First-principles data

zincblende cadmium(II) telluride (110) surface, 9.4 Å film by PBE+D3(BJ) -> computed band gap 1.40 eV [expt.: bulk CdTe (zincblende, F-43m): band gap = 1.49 eV (298 K, direct)]
Hf2S8TiZr (P2/m, no. 10) by hybrid DFT (HSE06) -> computed band gap 1.36 eV
ZnTe, (110) film, about 9 Å thick, with Se for the outermost Te by HSE06@PBE -> computed band gap 2.07 eV
Au2SbAsO8 (C2) by HSE06@PBE -> computed band gap 3.54 eV
Cd2LaNaP4Zn2 (Pm, no. 6) by DFT-PBEsol -> computed band gap 0.71 eV
Ba2SnO4 (dibarium stannate) (I4/mmm, no. 139), (001)-oriented surface, 13.4 Å film by HSE06@PBE -> computed band gap 3.75 eV
BaCu2O2 (I41/amd) by WC -> computed band gap 1.30 eV
NaCl-type strontium monoxide (001) surface, 7.8 Å film by DFT (r2SCAN) -> computed band gap 2.82 eV [expt.: bulk SrO (rock-salt, Fm-3m): band gap = 5.9 eV]